At the DFT-HSE06 level, chalcopyrite CuBSe2 (temperature: 300) shows a lattice thermal cond. κ_latt ∥ c (T = 300 K, HSE06, Boltzmann eq.) of 7.06 W m-1 K-1.
At the DFT-HSE06 level, AgMg2InSe4 [Cm] (temperature: 300) shows a lattice thermal cond. κ_latt ∥ c (T = 300 K, HSE06, Boltzmann eq.) of 1.62 W m-1 K-1.